DFT results

Task: estimate the optB88-vdW result for As substituting for Se (site 3 of 6) in Pt4SSe6Te [P3m1] (1 in 24) (remark: doubtful: it includes the strain energy of another functional's geometry).
Answer: substitution energy E_sub 0.2 eV

Task: estimate the PET-MAD-S 1.6 (machine-learned potential) result for Sn at the Sc position (site 1 of 2) in ordered Sc0.6In0.4N [C2/m] (1 out of 9).
Answer: substitution energy E_sub 4.9 eV

Q: What does WC give for N at the B position in dinickel boride [I4/mcm] (1 out of 8) (remark: doubtful: it includes the strain energy of another functional's geometry)?
A: The substitution energy E_sub is 2.5 eV.

Q: What does PBE give for N at the C position (4-fold site) in WSiC2 [P6_3mc] (1 out of 16)?
A: The substitution energy E_sub is -1.3 eV.

Q: What does PBE give for Hg at the Al position (site 1 of 2) in rhombohedral aluminum carbide [R-3m] (1 out of 16) (remark: doubtful: it includes the strain energy of another functional's geometry)?
A: The substitution energy E_sub is 5.5 eV.

Task: estimate the r²SCAN result for As at the Ge position in Si4C3Ge [Amm2] (1 out of 4).
Answer: substitution energy E_sub -0.7 eV

Task: estimate the PBE result for Cl substituting for O (site 2 of 4) in BaSrRu2O6 [Amm2] (1 in 18).
Answer: substitution energy E_sub 2.2 eV

Q: What does r2SCAN+rVV10 give for O at the N position in zinc blende manganese mononitride (1 out of 16) (remark: doubtful: it includes the strain energy of another functional's geometry)?
A: The substitution energy E_sub is -3.4 eV.

Task: estimate the PBEsol result for Zn at the Cd position in zinc blende cadmium selenide (1 out of 16).
Answer: substitution energy E_sub -0.1 eV

Q: What does SevenNet-0 (machine-learned potential) give for P at the S position in 1T-vanadium disulfide (1 out of 18) (remark: doubtful: it includes the strain energy of another functional's geometry)?
A: The substitution energy E_sub is 0.6 eV.

Q: What does PBE give for As at the S position (next to 1 Hg and 3 Mg) in ordered Mg0.5Hg0.5S [R3m] (1 out of 14)?
A: The substitution energy E_sub is 2.7 eV.

Q: What does PBEsol give for Ti at the Sc position (site 3 of 3) in Sc5GaN6 [P-3m1] (1 out of 20) (remark: doubtful)?
A: The substitution energy E_sub is 0.0 eV.

Q: What does MACE-MPA-0 (machine-learned potential) give for Ni at the Rh position in RhCoAl2 [P4/mmm] (1 out of 8)?
A: The substitution energy E_sub is 0.9 eV.

Q: What does PBEsol give for Co at the Ni position in CaF2-type nickel disilicide (1 out of 16) (remark: doubtful)?
A: The substitution energy E_sub is -0.7 eV.

Q: What does PW91 give for Sb at the Zn position in zinc aluminate [I4_1/amd] (1 out of 4) (remark: doubtful: it includes the strain energy of another functional's geometry)?
A: The substitution energy E_sub is 5.5 eV.

Q: What does LDA give for As at the C position (site 6 of 6) in TiSiC2 [P3m1] (1 out of 24) (remark: doubtful: it includes the strain energy of another functional's geometry)?
A: The substitution energy E_sub is 1.9 eV.

Q: What does MACE-MPA-0 (machine-learned potential) give for Sn substituting for Ga in InGaN2 [P3m1] (1 in 9)?
A: The substitution energy E_sub is 1.3 eV.

Q: What does WC give for As substituting for Te in Li2Cu2SeTe [P4mm] (1 in 4) (remark: doubtful: it includes the strain energy of another functional's geometry)?
A: The substitution energy E_sub is 0.3 eV.

Q: What does LDA give for B at the C position in TaNb2CN2 [C2] (+2.4% biaxial strain in the (100) plane (indexed on the ordered cell), 1 in 4)?
A: The substitution energy E_sub is 1.2 eV.

Q: What does PET-OMat-S (machine-learned potential) give for Zr at the Hf position (site 2 of 2) in ordered Hf0.8Ti0.2N [I4/mmm] (1 out of 20)?
A: The substitution energy E_sub is 0.0 eV.

Task: estimate the PBEsol result for Ag substituting for Si in TiSiO4 [Cmmm] (1 in 4).
Answer: substitution energy E_sub 9.2 eV

Task: estimate the PET-OMat-S (machine-learned potential) result for Ag at the Cu position in LaCuGa3 [I4mm] (1 out of 5).
Answer: substitution energy E_sub 0.3 eV

Q: What does PBEsol give for Sn substituting for Sb in InAlAsSb [P3m1] (1 in 9) (remark: doubtful: it includes the strain energy of another functional's geometry)?
A: The substitution energy E_sub is 0.5 eV.

Task: estimate the PET-OMat-S (machine-learned potential) result for As at the Se position (site 1 of 2) in ordered PbS0.25Se0.75 [R-3m] (1 out of 12).
Answer: substitution energy E_sub 1.4 eV

Task: estimate the MACE-MPA-0 (machine-learned potential) result for P at the Te position in a sheet of hafnium ditelluride (1 out of 24).
Answer: substitution energy E_sub 0.3 eV

Q: What does PBEsol give for P substituting for S in SnGe2SSe2 [P3m1] (1 in 4)?
A: The substitution energy E_sub is 0.9 eV.

Q: What does SevenNet-0 (machine-learned potential) give for Ta at the Zr position (next to 3 C and 3 N) in Zr3CN2 [P-3m1] (1 out of 12)?
A: The substitution energy E_sub is 0.9 eV.

Task: estimate the r2SCAN+rVV10 result for Zn at the Cd position in Cd2Sn2AsP3 [C2] (1 out of 8) (remark: doubtful: it includes the strain energy of another functional's geometry).
Answer: substitution energy E_sub -0.2 eV

Task: estimate the LDA result for Sn at the Bi position in GeBi2Te4 [R-3m] (1 out of 8) (remark: doubtful: it includes the strain energy of another functional's geometry).
Answer: substitution energy E_sub 0.0 eV

Q: What does RPBE give for substitutional Ag in hcp osmium (1 out of 36) (remark: doubtful: it includes the strain energy of another functional's geometry)?
A: The substitution energy E_sub is 2.3 eV.

Q: What does PBE+D3(BJ) give for Cl substituting for Te (site 3 of 3) in Bi2TeSe [P3m1] (1 in 9)?
A: The substitution energy E_sub is -0.4 eV.

Q: What does revPBE give for Sn at the Al position (4-fold site) in a sheet of CuAl2S4 (1 out of 8) (remark: doubtful: it includes the strain energy of another functional's geometry)?
A: The substitution energy E_sub is 2.3 eV.